Computed values

Within SG4, InGa2As2Sb [Cm] is found to have a ΔEf of -0.11 eV/atom.
Heusler MgNi₂In was studied in HSE06 hybrid DFT (remark: doubtful: it includes the strain energy of another functional's geometry), where its ΔEf equals -0.25 eV/atom.
BaLa₂Cd [P4mm, #99] was studied in r²SCAN+SOC, where its ΔEf equals -0.13 eV/atom.
KAgRbIrH₆ [F4̄3m, #216] was studied in MS1, where its ΔEf equals -0.07 eV/atom.
Within MS2, Sr₂AlVO₆ [Fm3̄m, #225] is found to have a ΔEf of -3.03 eV/atom.
Ba3P2 [P-3m1] was studied in WC (remark: doubtful: it includes the strain energy of another functional's geometry), where its ΔEf equals -1.00 eV/atom. Experiment gives Ba3P2 (phase not stated) a formation enthalpy of -118 kcal/mol (298 K).
Within vdW-DF-cx, AgCu7 [Fm-3m] is found to have a ΔEf of 0.07 eV/atom.
Li₂MgBrCl₃ [Amm2, #38] was studied in BLYP (remark: doubtful: it includes the strain energy of another functional's geometry), where its ΔEf equals -1.86 eV/atom.
Within SCAN, RaCd2Bi2 [P-3m1] is found to have a ΔEf of -0.49 eV/atom.
Within DFT-LDA, Mg₅TiSn₂ [C222, #21] is found to have a ΔEf of -0.12 eV/atom.
Within PET-MAD-S 1.6+D3(BJ) (machine-learned potential), NaLi2AlF6 [R-3] is found to have a ΔEf of -3.48 eV/atom.
Within DFT-LDA, SrPbCu₂O₂S₂ [P3m1, #156] (remark: doubtful: it includes the strain energy of another functional's geometry) is found to have a ΔEf of -1.16 eV/atom.
ordered BaSe₀.₂₅Te₀.₇₅ [Cmmm, #65] was studied in HSE06 hybrid DFT, where its ΔEf equals -2.10 eV/atom.
Within OFR2, MoAlB₄ [P6/mmm, #191] is found to have a ΔEf of -0.15 eV/atom.
Within DFT (PBEsol), VCu₇ [Fm3̄m, #225] is found to have a ΔEf of 0.15 eV/atom.
Within PET-OMAD-S (machine-learned potential), BaRh₂Zn [R3̄m, #166] is found to have a ΔEf of -0.23 eV/atom.
Within r2SCAN meta-GGA, HfZr₂CN₂ [Immm, #71] is found to have a ΔEf of -1.71 eV/atom.
Within SCAN+rVV10, LaAuZnP₂ [P3m1, #156] is found to have a ΔEf of -0.86 eV/atom.
Al₃B₂Sb₅ [R3m, #160] was studied in PET-MAD-S 1.6 (machine-learned potential), where its ΔEf equals 0.16 eV/atom.
Pd5InP [P4/mmm] was studied in HSE06 hybrid DFT (remark: doubtful: it includes the strain energy of another functional's geometry), where its ΔEf equals -0.76 eV/atom.
CaMg₆La [P6̄m2, #187] was studied in HSE06 hybrid DFT (remark: doubtful: it includes the strain energy of another functional's geometry), where its ΔEf equals -0.08 eV/atom.
BaCuSn₃ [I4mm, #107] was studied in r²SCAN+SOC (remark: doubtful: it includes the strain energy of another functional's geometry), where its ΔEf equals -0.42 eV/atom.
Within r²SCAN+D3(BJ)-ATM+SOC, BaSe₃ [C2/m, #12] (remark: doubtful: it includes the strain energy of another functional's geometry) is found to have a ΔEf of -1.17 eV/atom.
Within MACE-MPA-0 (machine-learned potential), NiPt₅Cu₄Ga₂ [C2/m, #12] is found to have a ΔEf of -0.35 eV/atom.